- Si(100)-2×1 with the dangling bond of every dimer atom saturated by one H, etch step (*Si)2(*SiH)SiH + F2(g) → (*Si)(*SiH)SiHF + *SiF (F2 breaking the Si-Si back bond; doped with As; As in place of a subsurface Si, two bonds from the site), 1.18 nm² cell: r2SCAN+rVV10 (remark: not checked against measurements; a state is metallic, and so sensitive to the k-mesh) reaction energy E_rxn of product formation at the best site located, referenced to infinitely separated reactants -6.92 eV
- reaction Ru(C6H6)(tmm)* → Ru(cyclo[CCHCHCHCHCH])(tmm)* + H* on Ru(0001) precovered with 3.1 tmm per nm², 1.59 nm² cell, tmm: trimethylenemethane: rev-vdW-DF2 (remark: the barrier may be too high, as the path starts above the reactants' lowest state) C–H distance in the transition state, breaking bond 1.57 Å, transition-state imaginary-mode wavenumber with immobile slab atoms, sign dropped 823 cm^-1, q_ads(TS), net Bader charge -0.26 e, ZPE difference between transition state and initial state -0.17 eV
- *AlHF2 → *AlHF + *F over Ir(111): harmonic transition-state theory on r2SCAN+rVV10//rev-vdW-DF2 (remark: the same calculation in rev-vdW-DF2 missed its lab check on barriers; a bond is so stretched that an adsorbate may be little more than its pieces; no saddle was found on the path) decadic logarithm of the forward rate coefficient in s⁻¹ at 200 °C 0.9, decadic logarithm of the forward rate coefficient in s⁻¹ at 300 °C 3.1, decadic logarithm of the forward rate coefficient in s⁻¹ at 400 °C 4.6
- F dopant at the O site of amorphous Ga-Zn-O with cation ratio Ga:Zn = 5:1: HSE06 (relaxed in HSE06) (remark: a learned potential made the glass; not checked against measurements; a lower hop is often missed; one hop doesn't show how mobile it is) standard deviation over sites of the lowest single-hop barrier for F migration, charge +1 0.58 eV
- amorphous Ga-Zn oxide (Ga:Zn = 2:1), O atom (bonded to 2 Ga; 3.47 Å from the defect) at an O vacancy (charge 0; the missing O was bonded to 2 Ga and 1 Zn; nearest metals Ga at 1.7 Å, Zn at 1.7 Å, Ga at 2.4 Å, Ga at 3.2 Å and Ga at 3.5 Å): LAK on r2SCAN geometries (remark: such values missed their lab check; a learned potential made the glass) ¹⁷O C_Q 4.18 MHz
- the gas-phase ligand exchange HfH3I + AlH3 → HfH4 + AlH2I: PBE0-D3(BJ)//ωB97X-D3(BJ) (remark: not checked against measurements) ΔH of reaction at 298 K 51.0 kJ/mol
- cubic SrTiO3 (Pm-3m) doped with Cl on 4.17% of the O sites (2.1×10²¹ cm⁻³), periodic array of neutral dopants, at the undoped r2SCAN lattice, no spin-orbit coupling: DFT (r2SCAN) (remark: not checked against measurements; forms that distort the whole host were lower) number of delocalised electrons contributed per dopant 1
- single As vacancy near where HfO2 meets the In-terminated (001) face of InAs, 8.1 Å into the InAs from interface 1, the upper cation-terminated (001) face of InAs against HfO2, at a site bonded to 4 In, Fermi level at the VBM of InAs, against grey As: DFT (r2SCAN) (remark: one site in one model; not checked against measurements) E^f (q = +3) 2.73 eV, E^f (q = +2) 2.81 eV, E^f (q = +1) 2.37 eV, E^f (q = 0) 2.86 eV, E^f (q = -1) 3.22 eV, E^f (q = -2) 4.14 eV